First-principles data

Calculations on Li1 O6 Sb1 Y2 (P2₁/c, no. 14) with DFT (r2SCAN) yield a bulk elastic modulus of 111 GPa. With DFT (r2SCAN), we obtain for the (0 1 1) surface plane of Ir1 Rh1 Sb1 (Pnma, no. 62) a work function of 4.6 eV. Calculations on Ba2 C12 La1 Na1 Pt2 Zn2 (P3̄m1, no. 164) with r²SCAN+rVV10 yield a ΔE_f of -0.3 eV per atom. Calculations on La4 Ni3 Os1 (Pmm2, no. 25) with DFT (r2SCAN) yield a net magnetization of 0.0 μB/atom. Calculations on the (0001) surface plane of Ag2 Cd1 I6 Mg1 (R3, no. 146) with DFT (r2SCAN) yield an E_surf of 0.0 J/m^2. With r²SCAN+rVV10, we obtain for Bi4Cu8O4S7 (P2/m) a shear modulus of 28 GPa and a Young's modulus of 76 GPa. With DFT (PBEsol), we obtain for the (1 1 2) surface plane of Al2 Ti1 V1 (I4/mmm, no. 139) a work function of 4.5 eV. With HSE06+D3, we obtain for Mg3RuI8 (R-3m) a calculated minimum direct band gap of 2.59 eV, a mass density of 5.32 g cm⁻³ and an energy above the convex hull of competing phases of 0 meV/atom. Calculations on Ag1 In7 O24 Y8 (P1̄, no. 2) with r²SCANh yield a ΔE_f of -2.7 eV per atom. With DFT (r2SCAN), we obtain for Al1 B2 Co2 (I4₁/amd, no. 141) a calculated band gap E_g of 0.0 eV. With DFT (r2SCAN), we obtain for La2 Ni1 Si1 (Pmc2₁, no. 26) a net magnetization of 0.0 μB/atom. Calculations on Cr1 Mg2 O5 (C2/m, no. 12) with DFT (r2SCAN) yield a V/N of 13 Å³/atom. Calculations on Lu1 Ni1 Y2 (Pnma, no. 62) with DFT (r2SCAN) yield a highest magnetic moment on any atom of 0.08 μB, a μ_0M of 0.07 T, a modulus of the electron spin polarization P(E_F) of 14 % and an E(lowest non-FM order) − E(FM) of 5 meV per magnetic atom. With DFT (r2SCAN), we obtain for Cr1 Ga2 Pt4 (Pnma, no. 62) a ΔE_f of -0.5 eV per atom. Calculations on CuSi2N3 (Cmc21) with hybrid DFT (HSE06) yield a calculated band gap E_g of 3.5 eV. Calculations on Ta2Mo11As4 (C2/m) with DFT (r2SCAN) yield a mass density of 10.14 g cm⁻³, an energy above the convex hull of competing phases of 117 meV/atom, a cohesive energy E_c of 5.36 eV per atom and a DOS at the Fermi level of 0.54 per eV per atom. With r²SCAN+rVV10, we obtain for Ga2 Li3 O6 Tl1 (Pmc2₁, no. 26) a ΔE_f of -1.9 eV per atom. With r²SCAN+rVV10, we obtain for LaO (P3m1) (remark: the magnetic order is undecided) a net magnetization of 0.0 μB/atom. With DFT (r2SCAN), we obtain for As2 Ga1 Ir3 (Pnma, no. 62) a shear modulus of 68 GPa and a Young's modulus of 181 GPa. Calculations on AgAu3Sc4O8 (P63/mmc) with DFT (r2SCAN) yield a ΔE_f of -2.5 eV per atom. With r²SCAN+rVV10, we obtain for Ga1 Ge4 In3 Na4 Se16 (P4̄, no. 81) a bulk elastic modulus of 23 GPa. With r²SCAN+rVV10, we obtain for Pb₇GdTh₇CmCl₄₈ (P3, no. 143) a V/N of 31 Å³/atom. With DFT (r2SCAN), we obtain for the (1 0 0) surface plane of Ag3 Ga1 Mg2 (Cmmm, no. 65) an E_surf of 1.0 J/m^2. With hybrid DFT (HSE06), we obtain for F4 Li3 Na1 (Pm3̄m, no. 221) a calculated band gap E_g of 10.3 eV.